When hafnium titanate (space group Pmn2_1) (-3.6% biaxial strain parallel to (010)) is calculated with MACE-MPA-0 (machine-learned potential), the strain-induced change in total energy is 25.47 meV atom⁻¹ and the average in-plane stress (σxx + σyy)/2 (tensile > 0) is -5.103 GPa. We ran rSCAN on an atomically thin sheet of molybdenum trichloride (remark: not the ground state) and found that its magnetic moment is 0.2 μ_B/atom. When RuCo2NiSi8 (space group R3m) is calculated with LAK (remark: doubtful: it includes the strain energy of another functional's geometry), the ΔEf is -0.2 eV atom⁻¹. When GeHf2C2Sn (space group P3m1) is calculated with DFT (PBE), the V/N is 19 Å³/atom. When HfTi5C3N3 (space group Cm) is calculated with rSCAN (remark: doubtful: it includes the strain energy of another functional's geometry), the ΔEf is -1.6 eV atom⁻¹. We ran PBE+D3(BJ) on Mo4SSe7 (space group Cm) (-0.8% strain applied along the [010] axis) and found that its V/N is 19 Å³/atom. When AgGaOS (space group P3m1) is calculated with DFT (PBEsol), the electronic density of states near the Fermi level (within about 0.2 eV) is 0.388 states/eV per atom. When Na2AgSbBr6 (space group Fm-3m) is calculated with DFT (PBEsol), the V/N is 33 Å³/atom. When BaPbRu2O6 (space group Imm2) is calculated with WC, the electronic density of states near the Fermi level (within about 0.2 eV) is 0.480 states/eV per atom, the spin polarization around the Fermi energy is -18.92 % and the highest spin magnetic moment among all atomic sites is 1.212 Bohr magnetons. When WMo (space group P2/m) is calculated with PW91, the electronic density of states near the Fermi level (within about 0.2 eV) is 0.535 states/eV per atom. When RuNbO4 (space group Cmmm) is calculated with DFT (PBE), the electronic density of states near the Fermi level (within about 0.2 eV) is 0.665 states/eV per atom, the spin polarization around the Fermi energy is -18.61 % and the highest spin magnetic moment among all atomic sites is 0.226 Bohr magnetons. We ran DFT (PBEsol) on Fe2Pt3Ni3 (space group P-4m2) and found that its magnetic moment is 1.2 μ_B/atom.